Simulation summary

AlH3 (R-3c), at 10 GPa by DFT (PBEsol) → total (electronic + ionic) dielectric constant 13.6
36H-SiC, (0001) in-plane biaxial strain of +0.5% by DFT (PBEsol) → total (electronic + ionic) dielectric constant 10.6 [observed: unstrained SiC (phase not stated, 6-layer polytype): static permittivity = 9.7 (given for both 3C and 6H polytypes)]